Simulation summary

We ran r2SCAN+rVV10 on Sb_3 on F-terminated TiN(111), F filling every site of the next N layer (lowest-energy flat-lying configuration) (remark: an idealized termination) and found that its minimum Sb-Sb interatomic distance in the cluster is 2.70 angstrom, its shortest distance to a surface F atom is 3.42 angstrom, its cluster net charge from Bader analysis is 0.09 e, its cluster-projected net spin moment, Hirshfeld scheme is 0.9 μ_B and its metal–support adhesion energy of the whole cluster, with the free cluster held in its adsorbed shape (positive if bound) is 0.43 eV.

We ran GGA-PBEsol on a 5-atom Sb cluster on bare RuO2(110) (lowest flat-lying form) (remark: the slab's magnetism may be an artefact) and found that its minimum Sb-Sb interatomic distance in the cluster is 2.95 angstrom, its shortest distance to a surface O atom is 2.04 angstrom, its cluster net charge from Bader analysis is 3.20 e, its cluster-projected net spin moment, Hirshfeld scheme is 0.0 μ_B and its metal–support adhesion energy of the whole cluster, with the free cluster held in its adsorbed shape (positive if bound) is 11.64 eV.

We ran r2SCAN+rVV10 on a 4-atom Sb cluster on monolayer 1T-HfS2 (lowest flat-lying form) (remark: the flat form isn't level) and found that its minimum Sb-Sb interatomic distance in the cluster is 2.77 angstrom, its shortest distance to a surface S atom is 3.28 angstrom, its cluster net charge from Bader analysis is 0.22 e, its cluster-projected net spin moment, Hirshfeld scheme is 0.1 μ_B and its metal–support adhesion energy of the whole cluster, with the free cluster held in its adsorbed shape (positive if bound) is 0.62 eV.

We ran r2SCAN+rVV10 on Sb2/4H-SiC(0001):H (one H on each top-layer Si) (most favorable stacked or standing-up configuration) and found that its minimum Sb-Sb interatomic distance in the cluster is 2.48 angstrom, its shortest distance to a surface H atom is 3.26 angstrom, its cluster net charge from Bader analysis is 0.02 e, its cluster-projected net spin moment, Hirshfeld scheme is 0.0 μ_B and its metal–support adhesion energy of the whole cluster, with the free cluster held in its adsorbed shape (positive if bound) is 0.19 eV.

When Sb6/Pt(111) (most favorable stacked or standing-up configuration) is calculated with r2SCAN+rVV10 (remark: the program warned about an electronic state), the minimum Sb-Sb interatomic distance in the cluster is 2.55 angstrom, the shortest distance to a surface Pt atom is 2.54 angstrom, the cluster net charge from Bader analysis is 2.63 e, the cluster-projected net spin moment, Hirshfeld scheme is 0.3 μ_B and the metal–support adhesion energy of the whole cluster, with the free cluster held in its adsorbed shape (positive if bound) is 15.86 eV.

When Sb3/Ag(111) (lowest-energy flat-lying configuration) is calculated with r2SCAN+rVV10, the minimum Sb-Sb interatomic distance in the cluster is 2.92 angstrom, the shortest distance to a surface Ag atom is 2.88 angstrom, the cluster net charge from Bader analysis is 0.17 e, the cluster-projected net spin moment, Hirshfeld scheme is 0.0 μ_B and the metal–support adhesion energy of the whole cluster, with the free cluster held in its adsorbed shape (positive if bound) is 4.50 eV.